With HSE06, we obtain for a neutral Ta-on-Fe antisite in Ta2FeB2 in P4/mbm (30-atom cell, from the pure elements) (remark: doubtful: it includes the strain energy of another functional's geometry) a formation enthalpy of 0.6 eV. With HSEsol, we obtain for Ag4Ge2La3Sn2(110) in C2/m (6.5 Å film) a workfunction of 3.4 eV. Calculations on NiPd4(001) in I4/mmm (9.3 Å film) with r2SCAN (remark: doubtful: two programs disagree under PBEsol) yield a DOS within ~0.2 eV of EF of 1.032 states/eV per atom and a largest local spin magnetic moment μ_spin of 1.058 Bohr magnetons. Calculations on the (11-20) surface of La2SbSe in R-3m (11.1 Å film) with PBEsol yield a workfunction of 3.0 eV. Calculations on the (010) surface of FeCo5 in Cmmm (5.3 Å film) with HSE06 yield a DOS within ~0.2 eV of EF of 0.312 states/eV per atom, a spin polarisation in the vicinity of the Fermi level of -18.46 % and a largest local spin magnetic moment μ_spin of 3.280 Bohr magnetons. With HISS, we obtain for AgInSn3(001) in C2/m (11.6 Å film) a DOS within ~0.2 eV of EF of 0.328 states/eV per atom. With optB88-vdW, we obtain for a nanosheet of Re2SSeTe2 in P-1 (3 layers) an IP of 5.0 eV. Calculations on a neutral vacancy on the H sublattice (V_H) in Cs2H6NaSc in Fm-3m (40-atom cell) with r2SCAN yield a net spin magnetization integrated over the cell of 1 Bohr magnetons and a largest local spin magnetic moment μ_spin of 0.167 Bohr magnetons. With r2SCAN, we obtain for Mg5Sn2(010) in Ibam (14.1 Å film) (remark: doubtful) a DOS within ~0.2 eV of EF of 0.426 states/eV per atom. With HSE06, we obtain for LiMgLa2Au4Zn4 in C2/m a calculated band-gap energy of 0.0 eV. With HSE06, we obtain for CuHfPt2(100) in I4/mmm (7.9 Å film) (remark: doubtful: it includes the strain energy of another functional's geometry) a γ_surf of 2.4 J/m2. With PBEsol, we obtain for FeZn2(110) in I4/mmm (3.6 Å film) (remark: doubtful) a spin polarisation in the vicinity of the Fermi level of -1.41 %. Calculations on HfN4NbZr2(110) in P4/mmm (11.2 Å film) with SG4 yield a workfunction of 2.3 eV. Calculations on Ca2O2Sb2Se3 in C2/m with PBEsol yield an energy at which optical absorption first reaches 10 per micrometre of 1.262 eV, a reflectance at 589 nm of 47.98 %, a refractive index at 589 nm of 3.967, a k (589 nm) of 2.415, a refractive index at 193 nm of 1.648 and a k (193 nm) of 1.900. Calculations on P substituting for O (next to 3 Ca and 3 Mg) in Ca2MgO3 in P-3m1 (1 in 12) with r2SCAN yield a substitution energy of 7.6 eV. With PBEsol, we obtain for a Si atom occupying a Ge lattice site (Si_Ge) (site 2 of 2) in Ge3HfO8 in P2/m (1 in 12) (remark: doubtful: two programs disagree under PBEsol) a substitution energy of -2.7 eV. Calculations on a Ga atom occupying a Si lattice site (Ga_Si) in CaPtRuSi2 in I-4m2 (1 in 10) with rMS-RPBEl (remark: doubtful: it includes the strain energy of another functional's geometry) yield a substitution energy of 0.5 eV. With r2SCAN, we obtain for Au4InMgSc2(11-20) in R-3m (7.0 Å film) an average nearest-neighbor distance ⟨dNN⟩ of 2.809 Å, a slab thickness between the outermost nuclei of 5.148 Å and a smallest interatomic separation of 2.727 Å. With HSE06+BSE, we obtain for a nanosheet of bismuth selenobromide in P63mc (1 layer) a binding energy of the lowest zero-momentum exciton of 0.681 eV and an optical gap (lowest bright exciton) of 2.071 eV. With HSE06, we obtain for Al4CuInO8 in F-43m (remark: doubtful) a calculated widest DOS gap near the Fermi level EF of 1.636 eV. Calculations on a neutral vacancy on the In sublattice (V_In) in AlIn2La6 in P31m (27-atom cell) with PBEsol yield a DOS within ~0.4 eV of EF of 1.295 states/eV per atom. Calculations on AsIn3NSb(010) in Cm (8.2 Å film) with PBEsol yield an IP of 4.9 eV. With PBEsol, we obtain for a C atom occupying a N lattice site (C_N) (next to 3 Ti and 3 Zr) in N4Ti2VZr in R-3m (1 in 16) a substitution energy of 1.8 eV. Calculations on a neutral vacancy on the Cl sublattice (V_Cl) in ClSTl3 in C2/m (30-atom cell) with HSE06 yield a calculated widest DOS gap near the Fermi level EF of 0.550 eV and a calculated gap between the highest occupied and lowest unoccupied levels of 0.000 eV.